* AgTaN2 [R-3m]: GGA-PBEsol hole mass (harmonic mean over directions) 0.615 m_e
* rhombohedral bismuth aluminum iron oxide Bi2AlFeO6 [R3], uniaxial [0001] strain of +1.5%: GGA-PBEsol (remark: not the ground state) mean transverse strain -0.217 %
* MgMn3F8 [Immm]: HSE theoretical band gap 4.93 eV
* orthorhombic Br2HfMnO2 [Pmm2], uniaxial [010] strain of +1.2%: rev-vdW-DF2 (remark: doubtful) hole mass (harmonic mean over directions) 1.678 m_e
* hcp Cu [P63/mmc]: PET-OMat-S (machine-learned potential) shear modulus (Hill average) 48.06 GPa, Young's modulus (Hill average) 129.6 GPa, elastic constant C11 212.0 GPa, elastic constant C12 123.3 GPa, elastic constant C13 92.07 GPa, elastic constant C33 245.4 GPa; vs experimental value: Cu (Fm-3m): shear modulus = 46 GPa (298 K, annealed); Cu (phase not stated): Young's modulus = 120 GPa (173 K)
* monoclinic zirconium titanium oxide ZrTiO4 [C2/m], -1% biaxial strain parallel to (001): PET-MAD-S 1.6+D3(BJ) (machine-learned potential) energy relative to the unstrained cell 1.978 meV/atom, mean in-plane stress, positive in tension -2.432 GPa
* Ba2FeSnO6 [P4/mmm]: GGA-PBEsol density 6.902 g/cm³, mean distance to the nearest neighbour 2.127 Å, lattice constant a 4.054 Å, lattice constant c 7.979 Å, mean distance from the Ba site to its 12 nearest neighbours 2.852 Å
* WO3 [Pm-3m]: r²SCAN Poisson's ratio (Hill average) 0.272, longitudinal speed of sound in a polycrystal 7.909 km/s, transverse speed of sound in a polycrystal 4.428 km/s, elastic Debye temperature 613.5 K; vs experimental value: WO3 (phase not stated): Debye temperature = 380 K (1 to 55 K, calorimetric, heat capacity)
* hexagonal rhenium carbide ReC2 [P63/mmc]: r²SCAN density of states within about 0.2 eV of the Fermi level 0.373 states/eV per atom
* Sr3Mg3N4 [P2/m]: PET-OMat-S (machine-learned potential) shear modulus (Hill average) 34.59 GPa, Young's modulus (Hill average) 88.42 GPa, Poisson's ratio (Hill average) 0.278, longitudinal speed of sound in a polycrystal 5.682 km/s, transverse speed of sound in a polycrystal 3.150 km/s, elastic Debye temperature 393.8 K
* monoclinic niobium vanadium oxide NbVO5 [Cm], +1.6% equibiaxial strain in (001), other strain components zero: PET-OMat-S (machine-learned potential) energy relative to the unstrained cell 8.012 meV/atom, mean in-plane stress, positive in tension 5.613 GPa
* tetragonal calcium hafnium vanadium oxide Ca2HfVO6 [P4/mmm]: GGA-PBE theoretical band gap 0.00 eV
* BaSrTi2O6 [R3m]: SevenNet-l3i5+D3(BJ) (machine-learned potential) volume 12.6 Å³ per atom
* orthorhombic tin silicide SnSi5 [Imm2]: GGA-PBEsol lattice constant a 3.965 Å, lattice constant b 11.89 Å, lattice constant c 5.626 Å, density 3.245 g/cm³, mean distance to the nearest neighbour 2.385 Å, shortest distance from Sn to its first shell of neighbours 2.548 Å
* tetragonal strontium hafnium zirconium oxide Sr2HfZrO6 [P4mm]: SevenNet-0 (machine-learned potential) formation energy -3.31 eV per atom
* L10 AuCu [P4/mmm]: MS2 (remark: doubtful) mean Fermi velocity 9.394 10⁵ m/s
* cubic beryllium oxide BeO [F-43m]: PBEsol+SOC theoretical smallest direct gap 7.421 eV; vs experimental value: BeO (P63mc): band gap = 10.6 eV
* orthorhombic Ru-Ir compound Ru3Ir5 [Amm2], +2.4% biaxial strain parallel to (001): r²SCAN volume 14.5 Å³ per atom
* hexagonal O2Si [P6322], +2.4% equibiaxial strain in (0001), other strain components zero: GGA-PBEsol energy relative to the unstrained cell 3.077 meV/atom, mean in-plane stress, positive in tension 1.356 GPa
* fcc In: DFT-LDA density of states within about 0.2 eV of the Fermi level 0.453 states/eV per atom
* monoclinic PbSeSnTe [P21/m], +2.4% biaxial strain parallel to (100): HSE (remark: doubtful: the step to a band edge, which was taken from another method's bands, may not hold here) theoretical band gap 0.39 eV
* cubic Ti-Pd compound TiPd5 [F-43m]: EAM (force field) lowest optical phonon at the zone centre (negative if imaginary) -48.13 cm⁻¹
* Zr4CN3 [R-3m], -2.4% biaxial strain in the (0001) plane: PET-OMat-S (machine-learned potential) energy relative to the unstrained cell 19.62 meV/atom, mean in-plane stress, positive in tension -10.93 GPa
* Ge5Sn3 [Pm]: RPBE density of states within about 0.2 eV of the Fermi level 0.049 states/eV per atom